Calculated properties

GGA-PBE predicts that YGaN2 (space group P3m1, #156) (remark: doubtful) has a ⟨ε∞⟩ of 7.263.
Stillinger-Weber (force field) predicts that CdHgSTe (space group P3m1) (-0.5% biaxial strain in the (0001) plane) has an energy relative to the unstrained structure of 0.415 meV atom⁻¹ and a mean in-plane stress σ∥ (positive = tensile) of -0.454 GPa.